Simulation summary

At the DFT (r2SCAN) level, orthorhombic Sn2AsP [No. 38] shows a volume per atom of 23.8 Å³/atom.

According to PET-MAD-S 1.6+D3(BJ) (machine-learned potential), triclinic C15H30InN3O3S3 [No. 2] (at 1.5 GPa) has a volume per atom of 8.8 Å³/atom.

According to DFT (PBEsol), orthorhombic BaCaHf2O6 [No. 25] has a volume per atom of 13.9 Å³/atom.

At the EAM (force field) level, orthorhombic Ta2FeCo2 [No. 71] (remark: doubtful: it relaxed to a cell whose proportions differ from the given one's by over 8%) shows a volume per atom of 13.7 Å³/atom.